First-principles data

We ran PBEsol on rhombohedral KBrCl₂ in R3̄m ([11̄00], [0001] shear strain component = +4.5%) and found that its calculated energy band gap is 2.40 eV.

When trigonal CaMg₂AsSb in P3m1 is calculated with r2SCAN, the volume per atom is 25.9 Å^3/atom.

When KLaTi2O6 in C2/m (-1% uniaxial strain along [010]) is calculated with r2SCAN, the static dielectric constant is 16.0.

When rhombohedral gallia (Ga₂O₃) in R3̄ is calculated with DD-r2SCANH, the calculated energy band gap is 5.94 eV. Experiment gives Ga2O3 (C2/m) a band gap of 4.8 eV.

When trigonal GaAl₂PN₂ in P3m1 is calculated with PET-OMAD-S (machine-learned potential), the volume per atom is 13.6 Å^3/atom.

When tetragonal MgRh₂In in P4/mmm is calculated with r2SCAN+SOC, the volume per atom is 15.6 Å^3/atom.

When orthorhombic Zr₂TiSiO₈ in C222 is calculated with HLE17 (remark: doubtful), the average electron effective mass is 6.61 m_e.

When tetragonal Sn₄S₅ in I4/m is calculated with HSEsol, the D(E) averaged from about 0.2 eV below to about 0.2 eV above E_F is 0.332 states/eV per atom.